When a scandium–carbon defect pair (Sc_Si–C_i) in 4H-carborundum (lowest formation energy configuration for each q) is calculated with DD-r²SCAN (remark: not checked against measurements), the min eig(Pij), elastic dipole tensor, q = +1, EF − E_VBM = 0 (positive for expansion) is 5.6 eV, the second-largest principal value of the elastic dipole tensor Pij at q = +1 with the Fermi level at the valence band edge (positive sign for expansion) is 33.7 eV and the highest principal component of the elastic dipole tensor, P_max (charge state +1, Fermi level at the valence band maximum, positive for expansion of the host) is 46.5 eV. When Ca on Hf's site next to Nb on Hf's site in monoclinic HfO2 [P21/c] (in its lowest form at each charge) is calculated with hybrid DFT (HSE06) (remark: the supercell may bias an open shell's anisotropy; not checked against measurements), the min eig(Pij), elastic dipole tensor, q = -2, EF − E_VBM = 0 (positive for expansion) is 3.3 eV, the second-largest principal value of the elastic dipole tensor Pij at q = -2 with the Fermi level at the valence band edge (positive sign for expansion) is 7.1 eV and the highest principal component of the elastic dipole tensor, P_max (charge state -2, Fermi level at the valence band maximum, positive for expansion of the host) is 15.2 eV.